DFT results

compound, space group, case, method, remark, result
C, No. 227, "substitutional Mn, charge +1, spin 1, about C3v symmetry, nucleus: Mn with 12 C at 1.77 to 2.56 Å, part of the defect and with the most spin", DD-PBE0 on HSE06 geometries, not checked against measurements, ⁵⁵Mn quadrupole coupling constant CQ 1.08 MHz
"hydroxylated monoclinic HfO2(-111), with 2.3 terminal OH and 2.3 bridging OH per nm²", -, "band of the bend of OH bonded to two Hf (the 2nd highest in wavenumber of 5 such; one mode per cell) at the reacting site after the step O-H* + TiCl4 → O-TiCl3* + HCl, 1.3 nm² cell", rev-vdW-DF2, not checked against measurements; the product may have lower forms, per-cell infrared absorption intensity for light polarized normal to the surface 1.8 km/mol
amorphous HfSiO4 network, -, "reaction Si-O + H2S → Si-SH + H-O of one molecule with one Si-O bond, at one 1.61 Å bond picked for a low transition state and for a low product, with the attacked Si bonded to 4 O, and the leaving O to 1 Si and 1 Hf at an angle of 137° to the bond, in the product", r²SCAN+rVV10, a learned potential made the glass; other bonds change too; the attacked bond doesn't fully break, net atomic charge on the attacked Si (Bader) 3.15 e; Bader charge on the leaving O atom -1.44 e; partial charge (Bader) on the molecule's S -0.59 e; partial charge (Bader) on the transferred H 0.68 e
Si–N bond cleavage by F⁻ in the silicon nitride cluster model Si(NH2)2(OH)-NHSiH3 in aqueous solution, -, "6 extra explicit H2O, [etchant] = 1 M, associative pathway", r²SCAN-D4/SMD//B3LYP-D4, "this method missed its lab check; in ωB97M-V/SMD it lies below a neighboring minimum, so is no barrier from that side", Gibbs free energy of TS3 (Si-N bond cleavage and H transfer) relative to the separated reactants at 25 °C 28.0 kJ/mol
shorted capacitor of polar (Pca21) Hf0.5Zr0.5O2 (001) on Ti-ended TiN(111) and under Mo(110), -, "8 cation planes thick, ordered alloy, rock-salt TiN and bcc Mo strained to fit the film, abrupt single-domain model, polarization counted from cubic fluorite, polarized toward the top interface, at the interface that the polarization points away from", r²SCAN+rVV10, not checked against measurements, areal number density of film O to electrode Ti contacts 22.7 per nm²; shortest O(film)–Ti(electrode) distance 2.07 Å; average O(film)–Ti(electrode) contact distance 2.15 Å; areal number density of film Zr to electrode Ti contacts 12.6 per nm²; shortest Zr(film)–Ti(electrode) distance 2.93 Å; average Zr(film)–Ti(electrode) contact distance 3.43 Å
the reaction Rh(EtCp)(chd)* + O* → Rh(EtCp)* + cyclo[CH(O)CHCH2CH2CHCH]* on Rh(211) precovered with 7.9 O per nm², -, "1.78 nm² cell, chd: 1,3-cyclohexadiene", r²SCAN+rVV10//rev-vdW-DF2, "the same calculation in rev-vdW-DF2 missed its lab check on clean surfaces' barriers; the layer rearranges into a higher form than its reference, and a lower one may exist; an adsorbate's ring lies on the surface, and has nearly left its metal; the barrier may be too high, as the path starts above the reactants' lowest state; the barrier may be too low, as DFT didn't follow the whole path; DFT didn't follow the whole path; the slab's lower magnetic state isn't used", barrier height from the separately adsorbed reactants 3.01 eV
FeSi-type RuSi, -, "Ag interstitial (Ag_{i}), μi = μi(pure element) for every species", r²SCAN with HSE06 band edges, an unsure finite-size correction; a lower state may be missing; the guest may have taken a host atom's site; not checked against measurements, defect formation enthalpy with the Fermi energy at midgap 6.72 eV; equilibrium charge state for a mid-gap Fermi level 1 e
alpha-Al2O3, -, "Sn-on-Al substitution (Sn_{Al}), total magnetization (μB): 0 for q = +1, 1 for q = 0", DD-r²SCAN, one charge is never the lowest (negative U); such values missed their lab check, "reorganization energy in charge state +1, from the optimized geometry of charge state 0 1.94 eV; Huang–Rhys factor for lattice relaxation after the charge-state change 0 → +1, evaluated in charge state +1 37; energy of the effective phonon mode at charge +1, 1D configuration coordinate for the +1/0 transition 46 meV; reorganization energy in charge state 0, from the optimized geometry of charge state +1 1.99 eV; Huang–Rhys factor for lattice relaxation after the charge-state change +1 → 0, evaluated in charge state 0 38; energy of the effective phonon mode at charge 0, 1D configuration coordinate for the +1/0 transition 46 meV"
amorphous In-Ga-Zn oxide (In:Ga:Zn = 2:1:1), -, "Zn atom (with a share of the trapped electrons; neighbours O at 1.96 and 1.98 Å; H at 2.00 Å; nearest metal Ga at 2.47 Å; 1.53 Å from the defect) at an O vacancy holding one H (charge -1; as H on metal; the missing O was bonded to 1 In, 1 Ga and 1 Zn; nearest metals Zn at 1.5 Å, Ga at 1.8 Å, In at 2.0 Å, Ga at 2.7 Å and Zn at 3.5 Å)", r²SCAN ΔSCF, "not checked against measurements; a learned potential made the glass; the structure isn't a minimum in HSE06; it may ionize in a larger cell; metals trap two of the electrons, and in HSE06 such forms are almost never as stable as charge +1; without the cell's charged background, about 0.2 eV higher per unit of positive charge", ΔEB(Zn 2p) with respect to the pristine-film Zn average 0.34 eV
alpha-AlF3, R-3c, interstitial Ag, r²SCAN, the spin is unsure; a lower state may be missing; the guest may have taken a host atom's site, number of singly occupied orbitals in the -1 charge state 0.0
metathesis reaction Pt(CH2CHCH2)2 + SiCl(CH3)3 → Pt(CH2CHCH2)Cl + Si(CH2CHCH2)(CH3)3 in the gas phase, -, -, transition-state theory with Eckart tunneling on r²SCAN-D4//ωB97X-D3(BJ), "not checked against measurements; part of the path wasn't followed, so the barrier may be higher", log10(k∞/cm³ molecule⁻¹ s⁻¹) at 100 °C -32.4; log10(k∞/cm³ molecule⁻¹ s⁻¹) at 200 °C -28.8; log10(k∞/cm³ molecule⁻¹ s⁻¹) at 300 °C -26.5; log10(k∞/cm³ molecule⁻¹ s⁻¹) at 400 °C -24.8
m-ZrO2, -, "Pb-on-Zr substitution (Pb_{Zr}), total magnetization (μB): 1 for q = -1, 0 for q = -2", r²SCAN, "one charge is never the lowest (negative U); the host also self-traps holes; such barriers missed their lab check, and real ones can be far lower", "classical thermal barrier for hole capture from the 1D configuration-coordinate model, starting charge state -2 0.63 eV; Marcus-theory energy barrier to hole capture, initial charge -2 0.49 eV"